Computed values

Task: estimate the GGA-PBEsol result for calcite-type YbBO3.
Answer: f → unoccupied band transition energy within Hubbard-I 8.1 eV

Task: estimate the GGA-PBEsol result for EuNiIr [Imma].
Answer: f → unoccupied band transition energy within Hubbard-I 6.0 eV